Task: estimate the r²SCAN result for Cr$_3$Mn (space group P4/mmm, no. 123).
Answer: mean local plus induced spin moment per Mn atom 3.55 μB

Q: What does r2SCAN+U give for Ca2CrAsO6 (space group P21/m)?
A: The mean local plus induced spin moment per Cr atom is 3 μB.

Task: estimate the r2SCAN+U+rVV10 result for MnGeI$_4$ (space group C2/m, no. 12).
Answer: mean local plus induced spin moment per Mn atom 5 μB

Q: What does r2SCAN+rVV10 give for RbKTcBr$_6$ (space group P$\bar{3}$1c, no. 163)?
A: The mean local plus induced spin moment per Tc atom is 3 μB.